Task: estimate the r2SCAN meta-GGA result for a Zn atom (bonded to 4 O; 3.96 Å from the defect) at an O vacancy (charge +2; the missing O was bonded to 3 Ga and 1 Zn; nearest metals Ga at 2.1 Å, Zn at 2.3 Å, Ga at 2.4 Å, Ga at 2.4 Å and Ga at 3.1 Å) in low-density amorphous InGaZnO4 (5.53 g/cm³) (remark: such values missed their lab check; a learned potential made the glass).
Answer: nuclear quadrupole coupling constant C_Q of ⁶⁷Zn -26.8 MHz and quadrupolar asymmetry 0.88